compound  symmetry  method  result  expt.
Li5CuO3  #44  r2SCANh  net magnetization 0.0 μB/atom  -
CaZn2F6  #12  r2SCAN  net magnetization 0.0 μB/atom  -
LiAgCoF6  #102  r2SCAN  atomic volume 12 Å^3/atom  -
Ca7Ge  #225  r2SCAN  formation energy from the elements 0.0 eV/atom  -
La5B2N6  C2/m  PBE  net magnetization 0.0 μB/atom  -
Lu2CoGe2  C2/m  r2SCAN  calculated density 10.03 g/cm^3; formation energy with respect to competing phases 12 meV/atom; crystal binding energy relative to isolated atoms 4.96 eV/atom; electronic density of states at the Fermi level N(EF) 0.48 per eV per atom  -
YMgInCl6  P312  r2SCANh  formation energy from the elements -2.1 eV/atom  -
GdCr2Si2C  #123  r2SCAN  shear modulus G 104 GPa; Young modulus 254 GPa  -
LiBaP  #187  HSEsol  calculated lowest direct bandgap 1.25 eV; calculated density 3.96 g/cm^3; formation energy with respect to competing phases 38 meV/atom  -
Cu2TiCl6  #147  HSE06  calculated band-gap energy 1.9 eV  -
NaLi8NSe3  #221  r2SCAN  calculated density 2.81 g/cm^3; formation energy with respect to competing phases 16 meV/atom; crystal binding energy relative to isolated atoms 3.10 eV/atom  -
tungsten disulfide  #166  r2SCAN+rVV10  calculated band-gap energy 1.3 eV  WS2 (2H, P63/mmc): band gap = 1.3 eV (bulk)